Formula	Theory	Remark	Enthalpy of activation, ΔH‡, at T = 298 K for one step [kJ/mol]	Entropy change from reactants to transition state at 298 K and 1 bar, one step [J/(mol K)]
gas-phase reaction SnMe3Et → SnHMe3 + C2H4	PBE0-D3(BJ)	not checked against measurements	322.4	-10